First-principles data

| Compound | System | Theory | Remark | Result |
|---|---|---|---|---|
| amorphous SiO2 with 1.4 free OH per nm² | one impact of a neutral 5 eV Cl atom, incident along the normal, on a line that passes 0.34 Å from O 0.6 Å below the top and 1.46 Å from Si 1.2 Å below the top, slab at 0 K | DFT-r2SCAN | not checked against measurements; one trajectory, not a mean; a learned potential made the glass | lasting energy change (of the relaxed slab holding the Cl and whatever left it, at rest, over the untouched slab and the free projectile) -0.65 eV |
| bare (100) face of Si with tilted dimers in p(2×2) periodicity | one impact of a neutral 25 eV Ar atom, perpendicular incidence, nominal impact point 0.1 Å from the topmost Si, incidence axis 0.10 Å from Si in the top layer and 1.82 Å from Si 1.4 Å below that layer, T_s = 0 K | DFT-r2SCAN | not checked against measurements; not converged with the k-mesh; one trajectory, not a mean | lasting energy change (of the relaxed slab and whatever left it, at rest, over the untouched slab and the free projectile) 4.21 eV |
| hydroxylated α-Al2O3(0001) with 15.3 bridging OH per nm² | one impact of a neutral 50 eV Ar atom, straight down the normal, aimed 1.44 Å off the H atom sitting 0.8 Å above the top and 0.95 Å off the O atom at the top, slab at 0 K | RPBE on r2SCAN geometries | not checked against measurements; a longer run might end differently; one trajectory, not a mean | lasting energy change (of the relaxed slab and whatever left it, at rest, over the untouched slab and the free projectile) 2.73 eV |